First-principles data

YSc<sub>7</sub> [Immm, #71]
functional: r²SCAN
Y 4d orbital occupancy per atom: 2.3
band center ε_4d − E<sub>F</sub> of occupied Y states: -0.97 eV
Sc 3d orbital occupancy per atom: 1.8
band center ε_3d − E<sub>F</sub> of occupied Sc states: -0.86 eV

Au<sub>8</sub>ZnIn<sub>2</sub> [Immm, #71]
functional: r²SCAN
In 5p orbital occupancy per atom: 2.3
band center ε_5p − E<sub>F</sub> of occupied In states: -3.82 eV

CoMnSc2O6 [P21/c]
functional: r2SCAN+U
Co 3d orbital occupancy per atom: 7.1
occupied Co 3d band centre relative to the VBM: -2.75 eV
Mn 3d orbital occupancy per atom: 4.8
occupied Mn 3d band centre relative to the VBM: -4.42 eV
Sc 3d orbital occupancy per atom: 1.2
occupied Sc 3d band centre relative to the VBM: -3.57 eV

Sc<sub>4</sub>Rh<sub>2</sub>Pt<sub>3</sub> [C2/m, #12]
functional: r²SCAN
Sc 3d orbital occupancy per atom: 1.8
band center ε_3d − E<sub>F</sub> of occupied Sc states: -2.68 eV
Rh 4d orbital occupancy per atom: 8.5
band center ε_4d − E<sub>F</sub> of occupied Rh states: -2.41 eV
Pt 5d orbital occupancy per atom: 9.0
band center ε_5d − E<sub>F</sub> of occupied Pt states: -3.49 eV

Hf2CuZn [Amm2]
functional: r²SCAN
Hf 5d orbital occupancy per atom: 3.3
band center ε_5d − E<sub>F</sub> of occupied Hf states: -1.80 eV
Cu 3d orbital occupancy per atom: 9.6
band center ε_3d − E<sub>F</sub> of occupied Cu states: -3.52 eV
Zn 3d orbital occupancy per atom: 9.9
band center ε_3d − E<sub>F</sub> of occupied Zn states: -7.37 eV

Sc<sub>3</sub>Ni<sub>7</sub>Al<sub>2</sub> [R-3m, #166]
functional: r²SCAN
Sc 3d orbital occupancy per atom: 1.9
band center ε_3d − E<sub>F</sub> of occupied Sc states: -2.25 eV
Ni 3d orbital occupancy per atom: 8.9
band center ε_3d − E<sub>F</sub> of occupied Ni states: -2.15 eV
Al 3p orbital occupancy per atom: 2.5
band center ε_3p − E<sub>F</sub> of occupied Al states: -3.82 eV

ZnAlON [Pmc2<sub>1</sub>, #26]
functional: r²SCAN
N 2p orbital occupancy per atom: 4.8
occupied N 2p band centre relative to the VBM: -2.97 eV

SrCa<sub>7</sub>Mn<sub>5</sub>Ti<sub>3</sub>O<sub>22</sub> [P1, #1]
functional: r2SCAN+U
Mn 3d orbital occupancy per atom: 4.9
occupied Mn 3d band centre relative to the VBM: -3.87 eV
Ti 3d orbital occupancy per atom: 2.0
occupied Ti 3d band centre relative to the VBM: -3.94 eV
O 2p orbital occupancy per atom: 5.1
occupied O 2p band centre relative to the VBM: -2.98 eV

La2YMg6 [P6/mmm]
functional: r²SCAN
La 5d orbital occupancy per atom: 3.0
band center ε_5d − E<sub>F</sub> of occupied La states: -1.30 eV
La 4f orbital occupancy per atom: 0.1
band center ε_4f − E<sub>F</sub> of occupied La states: -0.68 eV
Y 4d orbital occupancy per atom: 2.6
band center ε_4d − E<sub>F</sub> of occupied Y states: -1.22 eV

SrAu3Sb [Cmcm]
functional: r2SCAN+rVV10
Au 5d orbital occupancy per atom: 9.8
band center ε_5d − E<sub>F</sub> of occupied Au states: -4.56 eV
Sb 5s orbital occupancy per atom: 1.8
band center ε_5s − E<sub>F</sub> of occupied Sb states: -9.68 eV
Sb 5p orbital occupancy per atom: 4.0
band center ε_5p − E<sub>F</sub> of occupied Sb states: -3.40 eV

Y<sub>6</sub>InAs<sub>2</sub>Te<sub>3</sub> [C2/m, #12]
functional: r2SCAN+rVV10
Y 4d orbital occupancy per atom: 2.0
In 5s orbital occupancy per atom: 1.2
band center ε_5s − E<sub>F</sub> of occupied In states: -5.56 eV
In 5p orbital occupancy per atom: 2.5
band center ε_5p − E<sub>F</sub> of occupied In states: -1.24 eV
As 4s orbital occupancy per atom: 1.5

Ca2ZrRh4As3 [P-4m2]
functional: r²SCAN
As 4p orbital occupancy per atom: 3.8
band center ε_4p − E<sub>F</sub> of occupied As states: -4.33 eV

Tm<sub>3</sub>Pt<sub>2</sub>Ga<sub>9</sub> [Immm, #71]
functional: r²SCAN
Tm 5d orbital occupancy per atom: 2.2
band center ε_5d − E<sub>F</sub> of occupied Tm states: -2.82 eV
Pt 5d orbital occupancy per atom: 8.9
band center ε_5d − E<sub>F</sub> of occupied Pt states: -4.03 eV
Ga 4s orbital occupancy per atom: 1.0
band center ε_4s − E<sub>F</sub> of occupied Ga states: -7.19 eV

Pb<sub>2</sub>CuUSe<sub>5</sub> [Cmc2<sub>1</sub>, #36]
functional: r2SCAN+rVV10
Pb 6s orbital occupancy per atom: 1.9
occupied Pb 6s band centre relative to the VBM: -7.59 eV
Pb 6p orbital occupancy per atom: 1.6
Cu 3d orbital occupancy per atom: 9.7
occupied Cu 3d band centre relative to the VBM: -2.00 eV
U 6d orbital occupancy per atom: 2.7

Y<sub>4</sub>BiPTe<sub>2</sub> [P2/m, #10]
functional: r2SCAN+rVV10
Y 4d orbital occupancy per atom: 2.1
Bi 6s orbital occupancy per atom: 1.5
band center ε_6s − E<sub>F</sub> of occupied Bi states: -11.48 eV
Bi 6p orbital occupancy per atom: 3.8
band center ε_6p − E<sub>F</sub> of occupied Bi states: -2.85 eV
P 3p orbital occupancy per atom: 4.0

K5V2S6 [C2/c]
functional: r2SCAN+rVV10
K 3p orbital occupancy per atom: 6.0
occupied K 3p band centre relative to the VBM: -14.54 eV
V 3d orbital occupancy per atom: 3.8
occupied V 3d band centre relative to the VBM: -2.78 eV
S 3p orbital occupancy per atom: 4.9
occupied S 3p band centre relative to the VBM: -3.25 eV